indium gallium aluminum phosphide InGaAlP$_{3}$ [No. 9], (010)-oriented surface, film thickness 17.8 Å by WC → ionization potential 5.16 eV
intermetallic SrPtZn [No. 194] by GGA-PBEsol → heat of formation -0.64 eV/atom
In$_{8}$Al$_{4}$P$_{6}$Sb$_{3}$As$_{3}$ [No. 8] by r²SCAN → heat of formation -0.37 eV/atom
BaIr2As2 [I4/mmm], (101) surface, 15.4 Å film by HSEsol → electronic DOS in a window of about ±0.2 eV centered on the Fermi energy 0.282 states/eV per atom
Zr$_{4}$C$_{2}$SbS [No. 187], (11$\bar{2}$0)-oriented surface, film thickness 8.5 Å by HSE06 → calculated VBM–CBM gap 0.00 eV
Zr$_{2}$Sn$_{2}$S$_{5}$Se$_{3}$ [No. 156], As-for-S substitution (site 4 of 5), substituted fraction x = 1/20 by r2SCAN+D3(BJ) → length of lattice vector a 3.732 Å, lattice parameter c 23.83 Å, doped-site bond distance d$_{avg}$, averaged over the 3 nearest neighbours 2.704 Å, relative change in volume per atom -0.290 %
MoSn$_{3}$S$_{4}$Te$_{4}$ [No. 8], Se-for-Te substitution (4-fold site), substituted fraction x = 1/8 by HSE06 (remark: doubtful: the cells may differ in a second way, such as a distortion that only some of them made, so their differences needn't come from the stated change) → electronic DOS in a window of about ±0.4 eV centered on the Fermi energy 0.149 states/eV per atom
intermetallic Sc$_{6}$InGa [No. 123], Li-for-Ga substitution, substituted fraction x = 1/4 by r2SCAN+SOC → electronic DOS in a window of about ±0.4 eV centered on the Fermi energy 1.353 states/eV per atom
intermetallic MnRh$_{2}$Ga [No. 225], Co-for-Mn substitution, substituted fraction x = 1/8 by optPBE-vdW → electronic DOS in a window of about ±0.4 eV centered on the Fermi energy 0.681 states/eV per atom, spin polarisation in the vicinity of the Fermi level 48.04 %, net magnetic moment of the simulation cell (spin only) 32 μ_B, largest local magnetic moment (spin contribution) 3.468 μ_B
FrCs$_{3}$H$_{4}$O$_{4}$ [No. 1] by r²SCAN → mean atomic volume 18.9 Å³/atom
MgIrP [P21/c], Pt substituting for Ir, 1 in 8 by mBEEF → ΔE$_{sub}$ -0.09 eV
lanthanum yttrium oxide LaYO$_{3}$ [No. 148] by WC → heat of formation -3.60 eV/atom
intermetallic BaRh$_{2}$In, film with its surfaces parallel to the (10$\bar{1}$0) planes, approximately 12 Å thick, indexed in the unit cell of the ordered structure by GGA-PBEsol → electronic DOS in a window of about ±0.2 eV centered on the Fermi energy 0.704 states/eV per atom
TaMoS$_{2}$Se$_{2}$ [No. 156], neutral Mo on the Se site (site 1 of 4), supercell size: 36 atoms, reference: pure elements by HSE06 (remark: doubtful: it includes the strain energy of another functional's geometry) → E$_{f}$ 4.93 eV
NiBiAsO$_{5}$ [No. 2], Co-for-Ni substitution, substituted fraction x = 1/4 by GGA-PBEsol → net magnetic moment of the simulation cell (spin only) 9 μ_B, largest local magnetic moment (spin contribution) 2.529 μ_B
Cr$_{3}$CN [No. 63] by PET-OMat-S (machine-learned potential) → bulk modulus K 300 GPa
intermetallic MgTi$_{2}$Nb [No. 123], vanadium-for-Ti substitution, substituted fraction x = 1/16 by HISS → electronic DOS in a window of about ±0.4 eV centered on the Fermi energy 0.855 states/eV per atom
Cd$_{3}$HgSSe$_{3}$ [No. 38] by r²SCAN → polycrystalline transverse sound velocity 1.598 km s⁻¹, Debye temperature from elastic constants 176.2 K
intermetallic La$_{12}$Y$_{3}$Sc [No. 123], neutral vacant La site (site 3 of 5), supercell size: 32 atoms, reference: pure elements by vdW-DF-cx (remark: doubtful: it includes the strain energy of another functional's geometry) → E$_{f}$ 2.31 eV
IrIn3 [Cmcm], neutral Ir vacancy, 24-atom cell, In-rich by HSE06 (remark: doubtful: it includes the strain energy of another functional's geometry) → E$_{f}$ 0.15 eV
Rb2GeClBr3 [Immm], neutral Cl vacancy, 35-atom cell, from the pure elements by GGA-PBEsol → E$_{f}$ 3.09 eV
intermetallic SrNi$_{2}$Ga$_{2}$, film with its surfaces parallel to the (001) planes, roughly 9 angstroms thick, using the ordered phase's crystallographic axes, outermost nickel atoms replaced by platinum by r²SCAN → electronic DOS in a window of about ±0.2 eV centered on the Fermi energy 0.511 states/eV per atom
rubidium neptunium copper sulfide RbNpCuS$_{3}$ [No. 63] by HSE06 → largest local magnetic moment (spin contribution) 3.141 μ_B
LiSr3IrO6 [R-3c], Fe substituting for Ir, 1 in 4 by GGA-PBEsol → ΔE$_{sub}$ -1.40 eV